DFT results

Calculations on *CH<sub>2</sub>C(O)CHCHC(CC)CC → *CH<sub>2</sub>C(O)CHCC(CC)CC + *H over Ru(10-11) with rev-vdW-DF2 (remark: this method missed its lab check) yield an activation barrier from the adsorbed reactant of 0.93 eV.

Calculations on the reaction CH3N* → CH2N* + H* on Mo(110) with RPBE//rev-vdW-DF2 yield an activation barrier from the adsorbed reactant of 0.58 eV.